DFT results

Calculations on a neutral molybdenum vacancy defect (site 1 of 3) in Mo3WSe2Te6 (space group P3m1) (36-atom cell, from the pure elements) with DFT-PBE (remark: doubtful: it includes the strain energy of another functional's geometry) yield a formation energy E_f of 3.1 eV.
Calculations on a neutral S-on-Hg antisite (site 2 of 2) in Cd3Hg2S5 (space group R3m) (30-atom cell, from the pure elements) with DFT-PBEsol yield a formation energy E_f of 2.2 eV.
With DFT-r2SCAN, we obtain for a neutral tungsten vacancy defect in Cr2WSi6 (space group C222) (36-atom cell, from the pure elements) (remark: doubtful: it includes the strain energy of another functional's geometry) a formation energy E_f of 2.8 eV.
Calculations on a neutral native carbon interstitial in Nb3CN2 (space group Amm2) (30-atom cell, from the pure elements) with r²SCAN+D3(BJ)-ATM (remark: doubtful: it includes the strain energy of another functional's geometry) yield a formation energy E_f of 2.8 eV.
Calculations on neutral carbon in an interstitial position in TiHfGe2Si2 (space group F222) (36-atom cell, from the pure elements) with r²SCAN+SOC (remark: doubtful: it includes the strain energy of another functional's geometry) yield a formation energy E_f of 1.4 eV.
With rev-vdW-DF2, we obtain for a neutral molybdenum vacancy defect in MoNb (space group Cmmm) (32-atom cell, Mo-rich) (remark: doubtful: it includes the strain energy of another functional's geometry) a formation energy E_f of 3.8 eV.
With MACE-MPA-0 (machine-learned potential), we obtain for a neutral potassium vacancy defect in KSb2 (space group Fd-3m) (24-atom cell, K-rich) (remark: doubtful: the cell's symmetry or starting geometry may have kept it from a lower structure) a formation energy E_f of 0.9 eV.
Calculations on a neutral Ga vacancy (site 1 of 2) in InGa2AlO6 (space group Cm) (30-atom cell, from the pure elements) with MACE-MPA-0 (machine-learned potential) yield a formation energy E_f of 9.3 eV.
With PET-OMAD-S (machine-learned potential), we obtain for a neutral silicon vacancy defect in SiGe (space group C2/m) (under -1% of biaxial strain in the (11-20) plane ({110} on the underlying cubic axes), 36-atom cell, Si-rich) a formation energy E_f of 2.1 eV.
Calculations on a neutral Ti vacancy in ZrTiN2 (space group R-3m) (32-atom cell, from the pure elements) with DFT-PBE (remark: doubtful: it includes the strain energy of another functional's geometry) yield a formation energy E_f of 3.5 eV.
Calculations on a neutral As-on-In antisite in InAlPAs (space group R3m) (28-atom cell, from the pure elements) with DFT-PBE (remark: doubtful: it includes the strain energy of another functional's geometry) yield a formation energy E_f of 1.6 eV.
With PET-MAD-S 1.6 (machine-learned potential), we obtain for a neutral hafnium vacancy defect in ZrHfSi2 (space group Pmn21) (32-atom cell, from the pure elements) a formation energy E_f of 3.4 eV.
Calculations on a neutral Hf-on-Nb antisite (site 2 of 2) in Hf3ZrNb4N8 (space group P-6m2) (32-atom cell, from the pure elements) with DFT-PBEsol yield a formation energy E_f of -1.1 eV.
Calculations on a neutral hafnium vacancy defect (8-fold site) in TiHf3O8 (space group I-42m) (24-atom cell, from the pure elements) with DFT (LDA) (remark: doubtful: it includes the strain energy of another functional's geometry) yield a formation energy E_f of 17.6 eV.
Calculations on a neutral arsenic-on-aluminum antisite defect (site 3 of 3) in Al3In2As5 (space group Cm) (30-atom cell, from the pure elements) with revPBE (remark: doubtful: it includes the strain energy of another functional's geometry) yield a formation energy E_f of 2.2 eV.
Calculations on a neutral Sb vacancy in La4BiSb (space group I4mm) (30-atom cell, from the pure elements) with DFT-PBE yield a formation energy E_f of 4.2 eV.
Calculations on a neutral Sb vacancy (site 3 of 3) in BiSb3Te6 (space group Cm) (30-atom cell, from the pure elements) with PBE+rVV10L (remark: doubtful: it includes the strain energy of another functional's geometry) yield a formation energy E_f of 1.1 eV.
Calculations on a neutral gallium vacancy defect in GaMo2C MAX phase (32-atom cell, from the pure elements) with DFT-r2SCAN yield a formation energy E_f of 1.9 eV.
Calculations on a neutral fluorine vacancy defect in matlockite PbFCl (24-atom cell, from the pure elements) with SevenNet-l3i5 (machine-learned potential) (remark: doubtful) yield a formation energy E_f of 4.1 eV.
With DFT-PBE, we obtain for a neutral boron vacancy defect in boron nitride (BN) (space group Fmm2) (24-atom cell, B-rich) (remark: doubtful: it includes the strain energy of another functional's geometry) a formation energy E_f of 9.9 eV.
Calculations on a neutral Ti-on-Mg antisite in geikielite (MgTiO3) (space group R-3) (40-atom cell, from the pure elements) with DFT (LDA) (remark: doubtful: it includes the strain energy of another functional's geometry) yield a formation energy E_f of 0.3 eV.
Calculations on a neutral cobalt vacancy defect in Al2CoRh (space group P4/mmm) (32-atom cell, from the pure elements) with DFT-PBEsol yield a formation energy E_f of 1.1 eV.
Calculations on a neutral antimony-on-arsenic antisite defect in Al3AsSb2 (space group Imm2) (30-atom cell, from the pure elements) with MACE-MPA-0+D3(BJ) (machine-learned potential) yield a formation energy E_f of 0.7 eV.
Calculations on a neutral zinc vacancy defect (site 2 of 2) in SnHfZn2O6 (space group R3) (40-atom cell, from the pure elements) with DFT-PBE yield a formation energy E_f of 5.1 eV.